{"compound": "cubic Mo₃Si", "space_group": "#223", "system": "randomly located nitrogen interstitial defects (N_i), 6.2 for every 100 atomic sites of the perfect crystal", "method": "DFT (PBEsol)", "typical nearest-neighbour N–N separation [Å]": 4.01, "typical dNN(N→Si) [Å]": 1.71, "typical dNN(N→Mo) [Å]": 2.01, "typical nearest-neighbour Si–Si separation [Å]": 4.06, "typical dNN(Si→Mo) [Å]": 2.64, "typical nearest-neighbour Mo–Mo separation [Å]": 2.44}